Computed values

Q: What does optB88-vdW give for Mg5Au [P4/mmm]?
A: The enthalpy of formation is -0.22 eV per atom.

Q: What does PBEsol+SOC give for L10 IrMn [P4/mmm] (+1.5% uniaxial strain along [001])?
A: The density of electronic states g(E) within roughly 0.4 eV on either side of the Fermi level is 1.102 states/eV per atom, the largest single-site spin moment (m_max) is 2.577 Bohr magnetons and the maximum on-site orbital magnetic moment (absolute value) is 0.084 Bohr magnetons.

Task: estimate the DFT (PBEsol) result for TaSi₅Mo₂Ru₄ [I4/mmm].
Answer: elastic constant C33 408.0 GPa, elastic constant C44 87.72 GPa, polycrystalline Poisson's ratio ν (Hill average) 0.344, isotropic aggregate VP 6.337 km/s, polycrystalline transverse sound velocity 3.094 km/s and Debye characteristic temperature from elastic data 436.5 K

Task: estimate the HSE06 hybrid DFT result for Sc₂TeSe₃ [Cm].
Answer: calculated bandgap energy 0.00 eV

Task: estimate the MACE-MPA-0 (machine-learned potential) result for NbZr₃Ga₂ [Fmm2].
Answer: average volume per atom 19.5 Å³/atom

Task: estimate the r2SCAN meta-GGA result for ScNbO4 [C2/m] (remark: without LO-TO splitting).
Answer: highest Γ-point phonon frequency 869 cm^-1

Q: What does PET-OMat-S (machine-learned potential) give for RbKZn₂P₂ [P-3m1]?
A: The enthalpy of formation is -0.45 eV per atom.

Q: What does DFT (PBEsol) give for Ti₂Ru₃In [P4/mmm]?
A: The ab-plane ρ × λ is 14.73 10⁻¹⁶ Ω m², the ρλ along the c-axis is 11.88 10⁻¹⁶ Ω m², the polycrystalline Poisson's ratio ν (Hill average) is 0.301, the isotropic aggregate VP is 5.993 km/s, the polycrystalline transverse sound velocity is 3.195 km/s and the Debye characteristic temperature from elastic data is 432.7 K.

Q: What does BEEF-vdW give for ZrMoSe3Te [P3m1]?
A: The density of electronic states g(E) within roughly 0.2 eV on either side of the Fermi level is 0.338 states/eV per atom.

Q: What does SevenNet-0 (machine-learned potential) give for TaNbGe [Fmmm] (+1% uniaxial strain along [001])?
A: The average volume per atom is 17.3 Å³/atom.

Q: What does r2SCAN+rVV10+SOC give for VMoSe₃Te [P3m1]?
A: The magnetization M is 0.17 μB per atom.

Task: estimate the PET-OMAD-S (machine-learned potential) result for TlCuHfSe3 [Cmcm].
Answer: enthalpy of formation -0.85 eV per atom

Task: estimate the DFT-LDA result for BeMg3SeTe3 [Cm] (remark: doubtful: it includes the strain energy of another functional's geometry).
Answer: enthalpy of formation -0.75 eV per atom

Task: estimate the r2SCAN meta-GGA result for Sc₁₀CuAu [I4/mmm].
Answer: enthalpy of formation -0.17 eV per atom

Task: estimate the DFT (PBEsol) result for SnGe₃O₈ [Cmmm] (remark: without LO-TO splitting).
Answer: highest Γ-point phonon frequency 804 cm^-1

Task: estimate the DFT (PBEsol) result for LaSbS₂F₂ [Pmn2₁].
Answer: average volume per atom 18.6 Å³/atom